{"formula": "Zr5Sb3N", "sg": "No. 193", "xc": "r2SCAN", "nearest neighbours (Zr–N) [Å]": 2.35, "nearest neighbours (Zr–Zr) [Å]": 2.92, "nearest neighbours (Zr–Sb) [Å]": 2.93}